First-principles data

Calculations on Sc₄C₃ in I4̄3d, cubic with DFT-LDA (remark: doubtful: it includes the strain energy of another functional's geometry) yield an E_form of -0.6 eV/atom.
With DFT-LDA, we obtain for ordered ZnS₀.₂Se₀.₈ in I4̄m2, tetragonal (remark: doubtful: it includes the strain energy of another functional's geometry) an E_form of -0.7 eV/atom.